Simulation summary

Formula, System, Functional, Strain-induced change in total energy [meV atom⁻¹], Mean in-plane stress (σxx + σyy)/2 (negative in compression) [N/m]
Bi3SbTe6, "sheet, +3.2% biaxial strain in its plane", PET-OMat-S (machine-learned potential), 12.91, 1.814